Computed values

Au2CdGeO4 (space group P-3m1) / DFT (LDA) / calculated electronic band gap 0.00 eV